DFT results

1. Cl₃Rb [R3̄m]: r²SCAN+rVV10 ΔHf -1.28 eV/atom
2. La₃Th₅ [Im3̄m]: GGA-PBEsol full-QHA αV/3 at 300 K (PBEsol) 12.8 ×10⁻⁶ K⁻¹, fraction of the positive thermal expansion canceled by negative-Grüneisen modes at 300 K (PBEsol) 0.0 %